As2 In8 P3 Sb3 [Cm], S substituting for P (SP) (site 1 of 3), 1 in every 9 substituted; PET-OMat-S (machine-learned potential); energy of substitution -0.42 eV
Ag1 In2 Nb1 [P4/mmm], Mg substituting for Ag (MgAg), 1 in every 8 substituted; r2SCAN+D3(BJ)-ATM; energy of substitution -0.01 eV
CuPN2 [I-42d], Re substituting for P, 1 in 10; vdW-DF-cx (remark: doubtful: it includes the strain energy of another functional's geometry); energy of substitution 2.82 eV
Ca3SiO [Imma], As substituting for O, 1 in 6; SevenNet-0 (machine-learned potential); energy of substitution 5.90 eV
Co9 Cu1 Ta1 W1 [R3m], Ti substituting for Ta (TiTa), 1 in every 4 substituted; r2SCAN+rVV10 (remark: doubtful: it includes the strain energy of another functional's geometry); energy of substitution -0.49 eV
HfNbN2 [P-6m2], P substituting for N (next to 3 Hf and 3 Nb), 1 in 24; PET-MAD-S 1.6 (machine-learned potential); energy of substitution 3.69 eV
cubic perovskite SrSiO<sub>3</sub>, Pt substituting for Si (PtSi), 1 in every 8 substituted; SG4; energy of substitution 7.61 eV
ScAlO<sub>3</sub> perovskite, Li substituting for Al (LiAl), 1 in every 8 substituted; DFT-HSE06 (remark: doubtful: the cell isn't fully relaxed); energy of substitution 8.36 eV
ordered SrMg<sub>0.25</sub>Zn<sub>0.75</sub> [Pmm2], Zr substituting for Sr (ZrSr) (next to 7 Zn), 1 in every 16 substituted; PET-OMat-S (machine-learned potential); energy of substitution 1.42 eV
Ta2Sn [I4/mmm], Pb substituting for Ta, 1 in 18; vdW-DF-cx (remark: doubtful: it includes the strain energy of another functional's geometry); energy of substitution 2.44 eV
C4 Ta3 Ti3 V2 [P3m1], Mo substituting for Ta (Mo<sub>Ta</sub>) (site 2 of 3), 1 in every 12 substituted; DFT-PBEsol; energy of substitution 1.15 eV
Au7Zn [Fm-3m], Hg substituting for Zn, 1 in 4; WC (remark: doubtful: it includes the strain energy of another functional's geometry); energy of substitution -0.03 eV
Ti3Nb3Ge4 [C2], Sn substituting for Ge (site 2 of 3), 1 in 12; DFT-PBEsol; energy of substitution 1.48 eV
Hf3 N8 Sc5 [R-3m], O substituting for N (ON) (next to 3 Hf and 3 Sc), 1 in every 16 substituted; MACE-MPA-0 (machine-learned potential); energy of substitution -1.70 eV
Ti5Ga2Sn [Fmmm], In substituting for Sn, 1 in 4; DFT-HSE06; energy of substitution 0.89 eV
La1 Sc1 Se4 Tl2 [P2/m], Hf substituting for Sc (HfSc), 1 in every 4 substituted; DFT-r2SCAN; energy of substitution 1.74 eV
CdGeP<sub>2</sub> chalcopyrite, Ni substituting for Ge (NiGe), 1 in every 8 substituted; DFT (LDA) (remark: doubtful: it includes the strain energy of another functional's geometry); energy of substitution 1.27 eV
As2 Mg1 Pd7 Te2 [I4/mmm], Se substituting for Te (SeTe), 1 in every 4 substituted; PET-MAD-S 1.6 (machine-learned potential); energy of substitution 0.19 eV
Ca3Ir4Si4 [I-42m], Ag substituting for Ir, 1 in 12; DFT-PBEsol; energy of substitution 1.54 eV
Ge4 Ir1 [P3<sub>1</sub>21], Zr substituting for Ir (ZrIr), 1 in every 6 substituted; DFT-r2SCAN; energy of substitution 2.04 eV
La2BiO2 [I4/mmm], Sr substituting for Bi, 1 in 5; DFT-r2SCAN; energy of substitution 1.16 eV
Ag1 Cu7 [Fmmm], Au substituting for Cu (AuCu) (site 2 of 3), 1 in every 28 substituted; DFT-r2SCAN; energy of substitution -0.16 eV
Al1 Ti1 [Pmma], Hf substituting for Ti (HfTi) (next to 6 Al and 6 Ti), 1 in every 16 substituted; PET-MAD-S 1.6 (machine-learned potential); energy of substitution 0.34 eV
hexagonal CrSi<sub>2</sub>, Ta substituting for Cr (TaCr), 1 in every 9 substituted; r2SCAN+rVV10; energy of substitution 0.34 eV
Mg4LaY [F-43m], Hf substituting for Y, 1 in 8; DFT-r2SCAN; energy of substitution 1.61 eV
Cu1 Mo4 Nb1 Pt2 [P-4m2], Mn substituting for Cu (MnCu), 1 in every 4 substituted; DFT-r2SCAN; energy of substitution -0.44 eV
N8 Sc7 Y1 [Pmmm], Al substituting for Sc (AlSc) (site 3 of 4), 1 in every 14 substituted; DFT-r2SCAN; energy of substitution 2.70 eV
Rb2NbCl6 [Fm-3m], S substituting for Cl, 1 in 24; r2SCAN+D3(BJ)-ATM; energy of substitution 0.60 eV
Si5 Yb3 [P31m], Ga substituting for Si (GaSi) (3-fold site), 1 in every 15 substituted; r2SCAN+SOC (remark: doubtful: it includes the strain energy of another functional's geometry); energy of substitution 0.27 eV
Au5Sn [R32], Co substituting for Sn, 1 in 4; DFT-r2SCAN (remark: doubtful); energy of substitution 0.78 eV
Cd5 Mg1 S6 [R3], Cu substituting for Cd (CuCd) (site 3 of 3), 1 in every 20 substituted; DFT-r2SCAN; energy of substitution 1.92 eV
CoPtNiAl [Cm], Fe substituting for Al, 1 in 9; r2SCAN+rVV10 (remark: doubtful: it includes the strain energy of another functional's geometry); energy of substitution 0.36 eV